First-principles data

[HSE06 on r²SCAN geometries] amorphous InGaZnO4 with a low mass density of 5.53 g cm⁻³, Ga atom (bonded to 4 O; 3.59 Å from the defect) at an O vacancy (charge 0; the missing O was bonded to 3 In; nearest metals In at 1.8 Å, In at 2.3 Å, In at 2.3 Å, Ga at 3.6 Å and Zn at 3.6 Å) (remark: such values missed their lab check; a learned potential made the glass): ⁷¹Ga C_Q = -12.3 MHz